DFT results

## SrRuIrO$_6$ (space group P312)
r²SCAN results
highest phonon frequency: 658 cm-1
mean phonon frequency: 355 cm-1
Debye temperature of the mean phonon frequency: 680 K
widest phonon gap: 93 cm-1
zero point energy: 65.9 meV/atom
isochoric specific heat at 298 K: 0.359 J/(g K)

## perovskite ScVO$_3$
r2SCAN+U results
highest phonon frequency: 723 cm-1
highest longitudinal phonon frequency at gamma: 712 cm-1
mean phonon frequency: 375 cm-1
Debye temperature of the mean phonon frequency: 719 K
widest phonon gap: 0 cm-1
zero point energy: 69.7 meV/atom

## CrSbS (space group P2$_1$3)
r²SCAN results
highest phonon frequency: 312 cm-1
highest longitudinal phonon frequency at gamma: 312 cm-1
mean phonon frequency: 199 cm-1
Debye temperature of the mean phonon frequency: 381 K
widest phonon gap: 43 cm-1
zero point energy: 37.0 meV/atom

## beta-gallium monoselenide
r2SCAN+rVV10 results
highest phonon frequency: 310 cm-1
mean phonon frequency: 164 cm-1
Debye temperature of the mean phonon frequency: 315 K
widest phonon gap: 43 cm-1
zero point energy: 30.5 meV/atom
isochoric specific heat at 298 K: 0.315 J/(g K)
expt.: Debye temperature = 190 K (hexagonal, at 0 K)